Compound & System & Theory & Remark & log10 of the reverse rate constant in s⁻¹ at 300 °C, per site at unit coverages \\
\hline
reaction MoO2(acac)2* + O* → MoO2(CH3C(O)CC(CH3)O)(acac)* + OH* on Mo(110) & acac: acetylacetonate & harmonic transition-state theory on rev-vdW-DF2 & this method missed its lab check on barriers; close to its periodic image, so may depend on the cell's size & 3.9 \\
SiH* → H* + Si* on F-precovered Ru(0001) (11.8 F/nm²) & supercell area of 1.02 nm² & harmonic transition-state theory on optB88-vdW//rev-vdW-DF2 & the same calculation in rev-vdW-DF2 missed its lab check on clean surfaces' barriers; only an estimate, as no saddle converged & 9.9 \\